Simulation summary

Sc4As3S (space group Cmmm), -2% biaxial strain in the (001) plane; DFT (PBEsol); electronic density of states near the Fermi level (within about 0.2 eV): 0.232 states/eV per atom; E(ε) − E(0): 9.994 meV atom⁻¹; mean in-plane stress σ_∥ (positive = tensile): -4.288 GPa
trigonal InVTiC (space group P3̄m1); HSE06 hybrid DFT; electronic density of states near the Fermi level (within about 0.2 eV): 0.473 states/eV per atom